Calculated properties

r2SCAN on r2SCAN+rVV10 geometries run on Cu(111) (clean surface), surface Cu atom (bonded to 9 Cu, and to 2 C of the adsorbate; 0.1 Å above the adsorbate-free surface's top heavy atom; one of 2 alike) beside reacted LaCp3 (split into C10H10La (on Cu) and C5H5 (on Cu)), coverage 1.14 per nm² (remark: other products may be lower) finished: initial-state Bader charge of Cu (no core hole) = 0.11 e, Bader charge on Cu in the core-hole state, including the charge of the hole = 0.61 e